Computed values

[a learned potential, on a structure that the potential relaxed and DFT didn't] H3RhSr [No. 221]: equilibrium volume V0 from ML force field relaxation only (no DFT relaxation) = 10.43 Å³/atom, ΔEf with both energy and relaxation from an ML potential instead of DFT = -0.540 eV per atom, machine-learned force field energy above the hull of competing phases (MLFF-optimised geometry, not optimised by DFT) = 18 meV per atom
[r²SCAN+rVV10] Rb2Te5 [Cmcm]: mean atomic volume = 38.7 Å³/atom
[r²SCAN+D4] GaISe [No. 156]: electron DOS mass = 0.17 m_e, minimum interband spacing to the next-higher band over near-edge electron states = 3.96 eV, m*e along the lightest axis = 0.15 m_e, electron effective mass in the heaviest direction = 0.27 m_e, vertical energy gap from the conduction band edge to the next band up = 4.10 eV, valence-band DOS effective mass = 3.46 m_e
[r2SCAN] Li3Sn4 [Im-3m]: ρ = 5.49 g/cc, crystal binding energy relative to isolated atoms = 2.75 eV per atom, N(EF) = 0.347 per eV per atom